Computed values

| Compound | Space group | Method | Result |
|---|---|---|---|
| orthorhombic Ge1 Ir1 Sc1 | Pnma | DFT-r2SCAN | avg. Bader vol. (Sc) 10.6 Å^3; avg. Bader vol. (Ir) 23.3 Å^3; avg. Bader vol. (Ge) 16.0 Å^3 |
| Sr3Au2In3 | Cmcm | DFT-r2SCAN | spectral position of the reflectivity minimum 410 nm; reflectance at the dip 44 % |
| hexagonal Bi1 Cu1 Sr1 | P6$_3$/mmc | r2SCAN+rVV10 | shear modulus 33.8 GPa; Young's modulus of elasticity 82.4 GPa; Poisson's ratio (μ) 0.22; theoretical density 7.34 g cm⁻³; modulus of hydrostatic compression 46.1 GPa; elastic anisotropy index Aᵁ 0.34 |
| orthorhombic CaC$_2$O$_4$ (calcium ethanedioate) | Pmna | DFT-r2SCAN | B/G 4.17; longitudinal acoustic velocity 5.93 km s⁻¹; transverse elastic wave velocity v$_t$ 2.53 km s⁻¹; mean sound velocity v$_m$ 2.85 km s⁻¹; Debye temp. 340 K; minimum phonon thermal conductivity 0.98 W/(m·K) |
| Ba2ZrSe2S2 | I4/mmm | r2SCAN+rVV10 | calculated rate of change of the minimum vertical gap with the natural logarithm of volume 2.57 eV; modulus of hydrostatic compression 58.3 GPa |
| C22H20CuN4O6 | P-1 | r2SCAN+SOC | Cu orbital magnetic moment (spin quantization axis along [0.23 −0.28 1]) 0.018 μB; Cu orbital magnetic moment (spin quantization axis along [1 −0.69 −0.09]) 0.022 μB |
| NiSnS | Pca21 | DFT-HSE06 | calculated bandgap 0.0 eV |
| rhombohedral As2 Cd1 Fr4 | R-3m | r2SCAN+rVV10 shifted to the HSE06 gap | static index of refraction (electronic only) 2.45; ion-clamped dielectric constant 6.02; RI at 589 nm 3.16; zero-frequency electronic birefringence Δn(0) 0.300; birefringence at a wavelength of 589 nm 0.594; photon energy hν at the 1 per micron onset of direct absorption 1.74 eV |